Computed values

According to rev-vdW-DF2, the reaction Rh(CH2CHCH2)(CO)2* → Rh(CH2CHCH2)(CO)* + CO* on Si-terminated MnP-type RhSi(011) (axes b < a < c) precovered with 20.2 Rh per nm² (A = 1.58 nm²) (remark: this method missed its lab check on clean surfaces' barriers; the surface itself rearranges) has a transition-state energy referenced to the vapour-phase reactant of -4.40 eV. According to PBEsol in Quantum ESPRESSO on r²SCAN+rVV10 geometries, an MFM capacitor at 0 V (ferroelectric: tetragonal P4mm BaTiO3 (001), both electrodes: Cr (001)) (tFE = 17 cation layers, TiO2-terminated, BCC Cr strained to the ferroelectric's lattice, sharp interfaces, single domain) (remark: not checked against measurements; sensitive to spin; carriers spilled into the film in r2SCAN+rVV10, so barriers and fields reflect a pinned band edge, not the interface) has an electric field across the film thickness (negative when opposing the polarisation) of -1.8 MV/cm. According to PW6B95-D3(BJ)//ωB97X-D3(BJ), the product complex of the gas-phase protolysis Pt(CH3)3Cp + CH3C(O)OH → Pt(CH3C(O)O)(CH3)2Cp + CH4 (multiplicity: singlet) (remark: not checked against measurements) has a H_rel (298 K, separated reactants as zero) of -28.5 kJ/mol. At the RPBE//rev-vdW-DF2 level, HI adsorbed on ethylbenzene-precovered Ru(0001) (1.3 PhEt/nm²) (1.59 nm² cell, PhEt: ethylbenzene) (remark: the same calculation in rev-vdW-DF2 missed its lab check on clean surfaces; an adsorbed state may be short-lived; the clean surface's cell may differ in width) shows a change in adsorption energy relative to the clean surface (positive = weaker binding) of 0.16 eV.